First-principles data

GeC [P63/mmc] (at 0.5 GPa) was studied in r2SCAN+D3(BJ), where its volumetric strain equals -1.649 %.
Within PBE+D3(BJ), AgAuBr₂O₈ [R3m] (at 1.5 GPa) is found to have a volumetric strain of -14.76 %.
CNRuW [P6̄m2] (at 9 GPa) was studied in PBEsol, where its volumetric strain equals -2.413 %.
HfO2 [P42/nmc] (at 8 GPa) was studied in PBEsol, where its volumetric strain equals -3.529 %.
Within r2SCAN, NbTi₉ [P6̄m2] (at 5 GPa) is found to have a volumetric strain of -3.733 %.
Within r2SCAN, HfO₈Sn₃ [I4̄2m] (at 5 GPa) is found to have a volumetric strain of -2.614 %.
Within PBE, ordered Ga₀.₇₅Al₀.₂₅As [P3m1] (at 2 GPa) is found to have a volumetric strain of -2.885 %.
Within PBE, GeMgO₃ [R32] (at 2 GPa) is found to have a volumetric strain of -1.135 %.
Co4MgGe [P-6m2] (at 5 GPa) was studied in PBE, where its volumetric strain equals -3.272 %.
OP₂V₄ [P6̄m2] (at 10 GPa) was studied in PBEsol, where its volumetric strain equals -4.667 %.
Within PBE, ordered Hf₁.₅Zr₁.₅Al₃C₅ [P3m1] (at 2.5 GPa) is found to have a volumetric strain of -1.219 %.
ordered Ga₀.₂Al₀.₈P₀.₈As₀.₂ [R3m] (at 6 GPa) was studied in r2SCAN, where its volumetric strain equals -5.916 %.
Within rev-vdW-DF2, PbSi5C5Sn [P3m1] (at 2 GPa) is found to have a volumetric strain of -2.770 %.
O₄Sn₃Zn [R3m] (at 1 GPa) was studied in rev-vdW-DF2, where its volumetric strain equals -1.796 %.
Within PBE, IrS₆Sr₂Ti [I4/m] (at 1.5 GPa) is found to have a volumetric strain of -1.862 %.
1T-PtSe₂ (at 1 GPa) was studied in PBE+D3(BJ), where its volumetric strain equals -1.563 %.
Within PBE+D3(BJ), Bi₂Te [P4/nmm] (at 1.5 GPa) is found to have a volumetric strain of -3.101 %.
ordered BaZr₀.₅Ti₀.₅O₃ [P4/mmm] (at 12 GPa) was studied in PBEsol, where its volumetric strain equals -6.018 %.
AlB2-type B₂Hf [P6/mmm] (at 4 GPa) was studied in PBEsol, where its volumetric strain equals -1.466 %.
Within PBE, KO₆TaTi₂ [P4mm] (at 5 GPa) (remark: not the ground state) is found to have a volumetric strain of -13.81 %.
Within r2SCAN, Li2BiNbO6 [P4/m] (at 16 GPa) is found to have a volumetric strain of -8.751 %.
Cl₂MoP₂Ta [P6̄m2] (at 4 GPa) was studied in PBE+D3(BJ), where its volumetric strain equals -5.270 %.
B₂Ba₂HgO₆ [R3̄m] (at 4 GPa) was studied in PBE, where its volumetric strain equals -4.936 %.
InSSeTl [P4/mmm] (at 2 GPa) was studied in PBE, where its volumetric strain equals -3.629 %.
alpha-Mg (at 1 GPa) was studied in PBE, where its volumetric strain equals -2.607 %.
Within rev-vdW-DF2, ordered W₀.₂₅Mo₀.₇₅Se₁.₂₅Te₀.₇₅ [P3m1] (at 8 GPa) is found to have a volumetric strain of -11.04 %.
Within PBEsol, O₄TiV [I4̄m2] (at 4 GPa) is found to have a volumetric strain of -2.463 %.
Within PBE+D3(BJ), SSb₂Te₂ [R3m] (at 1.5 GPa) is found to have a volumetric strain of -3.136 %.
Within r2SCAN, Pb2TiHfO6 [P4/mmm] (at 4 GPa) is found to have a volumetric strain of -2.031 %.
Within PBEsol, AlCdInTe₄ [I4̄] (at 1 GPa) is found to have a volumetric strain of -3.122 %.
delta-AuSn [P6₃/mmc] (at 1 GPa) was studied in PBEsol, where its volumetric strain equals -1.056 %.
Within r2SCAN, Ni2Ge [P63/mmc] (at 20 GPa) is found to have a volumetric strain of -7.990 %.